Crystal  System  Functional  Remark  Result
In-Ga-O in the amorphous phase (In:Ga at. ratio 1:1)  O atom (bonded to 1 In and 2 Ga; 2.89 Å from the defect) at an O vacancy (charge +2; the missing O was bonded to 1 In and 2 Ga; nearest metals Ga at 1.8 Å, Ga at 2.3 Å, In at 2.5 Å, In at 3.1 Å and In at 3.4 Å)  HSE06 on r2SCAN geometries  such values missed their lab check; a learned potential made the glass  quadrupole coupling C_Q of ¹⁷O 5.89 MHz
(0001)-oriented β-Si3N4 capped with F and NH at respective areal densities of 6.0 and 6.0 per nm²  etch step (*N)2SiF2 + FNO(g) → (*N)SiF3 + *N(NO) (FNO breaking the Si-N back bond; once the site has reacted with 1 HF; the site also has a dative bond to *NH2), supercell cross-section 1.50 nm²  transition-state theory on r2SCAN+rVV10  this method missed its lab check on barriers; a lower path may exist  log10 of the rate of crossing the barrier in s⁻¹ (from the gas at 1 Torr, per free site, 25 °C) -2.0; log10 of the rate of crossing the barrier in s⁻¹ (from the gas at 1 Torr, per free site, 250 °C) -0.9; log10 of the rate of crossing the barrier in s⁻¹ (from the gas at 1 Torr, per free site, 600 °C) -0.1; log10 of the rate constant of crossing the barrier in s⁻¹ (from the adsorbed state, 25 °C) 3.2; log10 of the rate constant of crossing the barrier in s⁻¹ (from the adsorbed state, 250 °C) 6.3; log10 of the rate constant of crossing the barrier in s⁻¹ (from the adsorbed state, 600 °C) 8.0
polar Pca2₁ Hf0.75Zr0.25O2 containing Al on 6.25% of cation sites together with compensating O-site vacancies on 1.56% of O sites  0 GPa, Hf23Zr7Al2O63 quasirandom supercell, single configuration  DFT (r2SCAN)  not checked against measurements  mean optical permittivity 4.68
the aqueous equilibrium [Zr(C3H3O4)(OH)(H2O)4]²⁺ ⇌ [Zr(C3H2O4)(OH)(H2O)4]⁺ + H⁺  ligand, in any protonation state: malonate  PBE0-D3(BJ)/SMD//B3LYP-D4 with no outer waters and a literature proton hydration energy  the same calculation in ωB97M-V/SMD missed its lab check; the method's mean absolute error on like measurements is 4.1 log units  pKa at 25 °C -3.8
fluorinated monoclinic HfO2(-111) surface (18.3 F/nm²)  intact adsorbed NH3, surface coverage 0.76 nm⁻²  r2SCAN on r2SCAN+rVV10 geometries  the surface is metastable, as it has a lower form; a bond of the surface opens  shift of the vacuum level by the adsorbate (relative to the adsorbate-free surface) -0.53 eV
w-AlN  O_N–Si_Al, charge 0, Cs symmetry, local vibrational mode: the 2nd highest of 2, mostly of atoms other than the defect's O and Si, in a phonon gap  DFT (r2SCAN)  its lab check passed, but had no case like this  harmonic wavenumber 593 cm-1
SiCl3I(ads) → SiCl3(ads) + I(ads) on C54-TiSi2(131) (Si/Ti termination, a < b < c)  -  harmonic transition-state theory on RPBE//rev-vdW-DF2  an adsorbate has partly split; it probably has a faster way to split  log10 of the forward rate constant in s⁻¹ (200 °C) 11.3; log10 of the forward rate constant in s⁻¹ (300 °C) 11.5; log10 of the forward rate constant in s⁻¹ (400 °C) 11.6
complex of an O vacancy and 2 substitutional Al (replacing 2 neighboring Hf) close to the amorphous HfO2/amorphous SiO2 interface  1.2 Å into the a-HfO2 from interface 1  hybrid DFT (HSE06)  one site in one model; one charge is only metastable; the glass itself may hold the carrier; includes a wider rearrangement of the stack; this method missed its lab check  transition level above valence band of amorphous HfO2 (+1/0) -0.70 eV
(111) face of bare platinum  ordered monolayer of the phosphonic acid C18H39O3P (R-PO(OH)2 → RPO3H* + ½ H2, R = octadecyl), molecules packed at 4.28 per nm², 2 to a cell  rev-vdW-DF2  this kind of calculation missed its lab check; such tilts were far too large  mean tilt of the tails from the surface normal 40 degrees
hydrogen-passivated Si0.5Ge0.5(100)-2×1 surface (one H on each dimer atom)  Si atom (in SiH3; bonded to 3 H, and to Si of the surface) of the adsorbed product of the step Si-H* + SiH3(NiPr2) → Si-SiH3* + HNiPr2, surface coverage 0.82 nm⁻²  HSE06 ΔSCF on r2SCAN+rVV10 geometries  its lab check passed, but had no case like this; one random arrangement of the alloy; the product may have lower forms  core-level Si 2p3/2 binding energy (from the vacuum level of the adsorbate-free surface, calibrated to one measured line) 104.78 eV; core-level Si 2p3/2 binding-energy shift (relative to the substrate's own line) 0.78 eV
one Cr atom on free-standing monolayer graphene with a single C vacancy at 2% biaxial stretching  -  HSE06+rVV10 on r2SCAN+rVV10 geometries  the same calculation in r2SCAN+rVV10 missed its lab check  energy relative to an adatom on the pristine sheet (at its deepest site) -5.92 eV; energy relative to an adatom on the pristine sheet (at the transition state for passing through) -3.33 eV
pristine m-WO3(001)  ordered monolayer of the phosphonic acid C11H23O3P (R-PO(OH)2 → RPO3H* + H*, R = undec-10-enyl, H* on a surface anion), molecules packed at 1.84 per nm², 1 to a cell  rev-vdW-DF2  this kind of calculation missed its lab check; protons moved, so the layer isn't quite the equation's product  monolayer thickness (from the uncoated surface's top atom to the molecules', not counting H) 6.0 Å